compound & symmetry & functional & calculated band-gap energy [eV] \\
\hline
FeSeO & P2$_1$/c, No. 14 & PBEsol+DMFT & 0.49 \\